Calculated properties

Task: estimate the HSE06 result for a Si dangling bond (backed by three C) with added OH near the interface of nitrided SiO2 on the polar faces of 4H-SiC (0.7 Å into the 4H-SiC from interface 1, the Si face, (0001), of 4H-SiC against nitrided SiO2) (remark: one site in one model; the site was built around H, so may be tight; a lower structure may be missing; its depth differs with its charge; not checked against measurements).
Answer: passivation reaction energy (negative if exothermic) exchanging atoms with O2 molecules and H2 molecules (Fermi level at mid-gap of 4H-SiC) -4.94 eV and defect passivation reaction energy from H2O evolving 1/2 H2, exothermic negative, EF at midgap of 4H-SiC -2.32 eV